First-principles data

Sc<sub>2</sub>NbRh<sub>5</sub>B<sub>2</sub> (space group P4/mbm) by DFT (r2SCAN) => bare Drude plasma energy 3.89 eV, minimum Drude plasma frequency over polarization directions 1.94 eV, energy of the lowest-lying plasmon 20.52 eV, solar absorptance of an opaque sample 45 %, daylight transmittance of a 10 nm film 20 %, hyperbolic spectral bandwidth Δ(ħω) 0.00 eV
SrAu<sub>3</sub>Sn<sub>3</sub> (space group Pmmn) by DFT (r2SCAN) => bare Drude plasma energy 3.85 eV, minimum Drude plasma frequency over polarization directions 3.39 eV, energy of the lowest-lying plasmon 11.98 eV, −ε<sub>1</sub>/ε<sub>2</sub> at 633 nm 0.35, solar absorptance of an opaque sample 33 %, daylight transmittance of a 10 nm film 18 %
V<sub>4</sub>Mn<sub>3</sub>Fe (space group Pmmm) by DFT (r2SCAN) => bare Drude plasma energy 4.59 eV, minimum Drude plasma frequency over polarization directions 4.51 eV, energy of the lowest-lying plasmon 15.62 eV, solar absorptance of an opaque sample 45 %, daylight transmittance of a 10 nm film 23 %, hyperbolic spectral bandwidth Δ(ħω) 0.00 eV
YPd15Sb4 (space group P4/mmm) by DFT (r2SCAN) => bare Drude plasma energy 3.09 eV, minimum Drude plasma frequency over polarization directions 1.72 eV, energy of the lowest-lying plasmon 13.30 eV, −ε<sub>1</sub>/ε<sub>2</sub> at 633 nm 0.16, solar absorptance of an opaque sample 40 %, daylight transmittance of a 10 nm film 18 %
Zr3CTe3 (space group P21/m) by DFT (r2SCAN) => bare Drude plasma energy 2.04 eV, minimum Drude plasma frequency over polarization directions 0.55 eV, energy of the lowest-lying plasmon 17.90 eV, solar absorptance of an opaque sample 56 %, daylight transmittance of a 10 nm film 35 %, hyperbolic spectral bandwidth Δ(ħω) 0.00 eV
LuCoGe<sub>2</sub> (space group Cmcm) by DFT (r2SCAN) => bare Drude plasma energy 4.85 eV, minimum Drude plasma frequency over polarization directions 2.80 eV, energy of the lowest-lying plasmon 17.21 eV, solar absorptance of an opaque sample 47 %, daylight transmittance of a 10 nm film 37 %, hyperbolic spectral bandwidth Δ(ħω) 0.00 eV
La<sub>2</sub>MgPt<sub>2</sub>Al<sub>3</sub> (space group Cm) by DFT (r2SCAN) => bare Drude plasma energy 3.32 eV, minimum Drude plasma frequency over polarization directions 2.76 eV, energy of the lowest-lying plasmon 13.24 eV, −ε<sub>1</sub>/ε<sub>2</sub> at 633 nm 0.16, solar absorptance of an opaque sample 42 %, daylight transmittance of a 10 nm film 26 %
CoNi2InB (space group P4/mmm) by DFT (r2SCAN) => bare Drude plasma energy 3.32 eV, minimum Drude plasma frequency over polarization directions 2.55 eV, energy of the lowest-lying plasmon 15.42 eV, −ε<sub>1</sub>/ε<sub>2</sub> at 633 nm 0.12, solar absorptance of an opaque sample 46 %, daylight transmittance of a 10 nm film 33 %